Calculations on the reaction Rh(EtCp)(cod)* → Rh(cyclo[CCH2CH2CHCHCH2CH2CH])(EtCp)* + H* on Rh(211) precovered with 7.9 O per nm² (1.78 nm² cell, cod: 1,5-cyclooctadiene) with rev-vdW-DF2 (remark: the layer rearranges into a higher form than its reference, and a lower one may exist) yield a C-H bond length in the transition state (breaking bond) of 1.57 angstrom, a modulus of the imaginary harmonic frequency of the transition structure on a rigid slab of 393 1/cm, a net adsorbate charge at the transition state from Bader analysis of 0.42 e and a ZPE correction to the forward barrier of -0.25 eV.